{"formula": "hexagonal LaPd4B", "sg": "P6/mmm", "xc": "DFT-r2SCAN", "shear modulus [GPa]": 55, "Young's modulus [GPa]": 145}
{"formula": "SrLaPt6P2", "sg": "P4/nmm", "xc": "DFT-r2SCAN", "shear modulus [GPa]": 60, "Young's modulus [GPa]": 160}
{"formula": "orthorhombic LuPtAl", "sg": "Pnma", "xc": "DFT-r2SCAN", "shear modulus [GPa]": 44, "Young's modulus [GPa]": 118}
{"formula": "Zr2Mn3Si", "sg": "P63/mmc", "xc": "DFT-r2SCAN", "shear modulus [GPa]": 84, "Young's modulus [GPa]": 190}
{"formula": "cubic Rb2NaYH6", "sg": "Fm-3m", "xc": "DFT-r2SCAN", "shear modulus [GPa]": 15, "Young's modulus [GPa]": 35}
{"formula": "monoclinic TaWCN", "sg": "Cm", "xc": "DFT-r2SCAN", "shear modulus [GPa]": 268, "Young's modulus [GPa]": 648}
{"formula": "rhombohedral Ta2Co3Si", "sg": "R-3m", "xc": "DFT-r2SCAN", "shear modulus [GPa]": 145, "Young's modulus [GPa]": 367}
{"formula": "tetragonal Ti2V10W3Ag5", "sg": "P4/mmm", "xc": "DFT-PBEsol", "shear modulus [GPa]": 40, "Young's modulus [GPa]": 112}
{"formula": "triclinic ordered CsSbTe0.25S1.75", "sg": "P-1", "xc": "r²SCAN+rVV10", "shear modulus [GPa]": 9, "Young's modulus [GPa]": 24}
{"formula": "triclinic Mg8MoCd8Sn15As31Se", "sg": "P1", "xc": "r²SCAN+rVV10", "shear modulus [GPa]": 24, "Young's modulus [GPa]": 63}
{"formula": "monoclinic AgAuSc2O4", "sg": "P2/c", "xc": "r²SCAN+rVV10", "shear modulus [GPa]": 43, "Young's modulus [GPa]": 117}
{"formula": "monoclinic ordered Hg0.8Cd0.2Te", "sg": "P21", "lab value": "Hg0.8Cd0.2Te (alloy, F-43m): Young's modulus 48.1 GPa (single crystal, (111) face, Bridgman-grown)", "xc": "r²SCAN+rVV10", "shear modulus [GPa]": 8, "Young's modulus [GPa]": 21}
{"formula": "monoclinic RbZn4SbTe3O16", "sg": "P2/m", "xc": "DFT-PBEsol", "shear modulus [GPa]": 33, "Young's modulus [GPa]": 88}
{"formula": "orthorhombic TlAgSe2", "sg": "Pna21", "xc": "r²SCAN+rVV10", "shear modulus [GPa]": 11, "Young's modulus [GPa]": 29}
{"formula": "In2SiSe4", "sg": "I222", "xc": "r²SCAN+rVV10", "shear modulus [GPa]": 14, "Young's modulus [GPa]": 34}
{"formula": "triclinic CsAgHg2Si2Te6", "sg": "P-1", "xc": "r²SCAN+rVV10", "shear modulus [GPa]": 7, "Young's modulus [GPa]": 18}
{"formula": "Ta16CuGe4C8Se8", "sg": "R3m", "xc": "DFT-r2SCAN", "shear modulus [GPa]": 46, "Young's modulus [GPa]": 122}
{"formula": "orthorhombic ruthenium sesquisilicide", "xc": "DFT-r2SCAN", "shear modulus [GPa]": 128, "Young's modulus [GPa]": 321}
{"formula": "trigonal Pt2In3", "sg": "P-3m1", "xc": "DFT-r2SCAN", "shear modulus [GPa]": 35, "Young's modulus [GPa]": 96}
{"formula": "β-VTeO4", "sg": "P21/c", "xc": "DFT-r2SCAN", "shear modulus [GPa]": 30, "Young's modulus [GPa]": 72}
{"formula": "cubic ordered Zr0.5Ti0.5Co2", "sg": "F-43m", "xc": "DFT-r2SCAN", "shear modulus [GPa]": 76, "Young's modulus [GPa]": 197}
{"formula": "monoclinic HgGeSe", "sg": "P21/m", "xc": "r²SCAN+rVV10", "shear modulus [GPa]": 11, "Young's modulus [GPa]": 30}
{"formula": "cubic K2Pb2Te3", "sg": "I213", "xc": "r²SCAN+rVV10", "shear modulus [GPa]": 12, "Young's modulus [GPa]": 30}
{"formula": "rhombohedral InHf3S6", "sg": "R-3", "xc": "r²SCAN+rVV10", "shear modulus [GPa]": 20, "Young's modulus [GPa]": 51}
{"formula": "hexagonal iron diboride", "sg": "P63/mmc", "xc": "DFT-r2SCAN", "shear modulus [GPa]": 190, "Young's modulus [GPa]": 460}
{"formula": "triclinic Li2CaMgAl2N4", "sg": "P-1", "xc": "DFT-r2SCAN", "shear modulus [GPa]": 76, "Young's modulus [GPa]": 187}
{"formula": "trigonal Ti5Ru4", "sg": "P-3m1", "xc": "DFT-r2SCAN", "shear modulus [GPa]": 106, "Young's modulus [GPa]": 271}
{"formula": "trigonal B6AsP5", "sg": "P31m", "xc": "DFT-r2SCAN", "shear modulus [GPa]": 168, "Young's modulus [GPa]": 376}
{"formula": "trigonal Mn2FeRh3", "sg": "P-3m1", "xc": "DFT-r2SCAN", "shear modulus [GPa]": 91, "Young's modulus [GPa]": 237}
{"formula": "tetragonal Sr2Ir6TlGe2Si2As2", "sg": "I4/mmm", "xc": "DFT-r2SCAN", "shear modulus [GPa]": 46, "Young's modulus [GPa]": 116}
{"formula": "tetragonal Sr2Cu2CoO2S2", "sg": "I4/mmm", "xc": "DFT-r2SCAN", "shear modulus [GPa]": 45, "Young's modulus [GPa]": 115}
{"formula": "tetragonal Ta5W2C5", "sg": "P4/nmm", "xc": "DFT-r2SCAN", "shear modulus [GPa]": 211, "Young's modulus [GPa]": 522}